We ran r2SCAN+rVV10 on stannite InZn₂CuSe₄ and found that its net magnetization is 0.00 μB/atom.

We ran r2SCAN+rVV10 on La3YO (Pm-3m) and found that its net magnetization is 0.00 μB/atom.

When rhombohedral Sr₆BiAlB₆O₁₈ (No. 148) is calculated with HSE06, the net magnetization is 0.00 μB/atom.

When orthorhombic ZnLiGe (No. 44) is calculated with r²SCAN, the net magnetization is 0.00 μB/atom.

We ran HSE06 on monoclinic SnHgCu₂TeS₃ (No. 8) and found that its net magnetization is 0.00 μB/atom.

When cubic Nb₃ZrN₄ (No. 221) is calculated with r²SCAN, the net magnetization is 0.00 μB/atom.

We ran HSE06 on CuInSeS (I212121) and found that its net magnetization is 0.00 μB/atom.

When trigonal Ti₂C (No. 166) is calculated with r²SCAN, the net magnetization is 0.00 μB/atom.

When cubic Zn₂Ti₃O (No. 213) is calculated with r2SCAN+rVV10 (remark: the magnetic order is undecided), the net magnetization is 0.24 μB/atom.

We ran HSE06 on hexagonal La2O3 (P-3m1) and found that its net magnetization is 0.00 μB/atom.

We ran r²SCAN on monoclinic Pd₅Te₆ (No. 12) and found that its net magnetization is 0.00 μB/atom.

We ran r2SCAN+U on monoclinic CuBr₂O₆ (No. 4) (remark: the magnetic order is undecided) and found that its net magnetization is 0.11 μB/atom.

We ran r²SCAN on trigonal PdAs₂O₆ (No. 162) and found that its net magnetization is 0.00 μB/atom.

When tetragonal Sn₂InSb (No. 122) is calculated with r2SCAN+rVV10, the net magnetization is 0.00 μB/atom.

When tetragonal Mn₁₂Ge₅ (No. 87) is calculated with r²SCAN, the net magnetization is 0.87 μB/atom.

When Nd2Co5B4 (Fmmm) is calculated with r²SCAN (remark: 4f moments left out), the net magnetization is 0.06 μB/atom.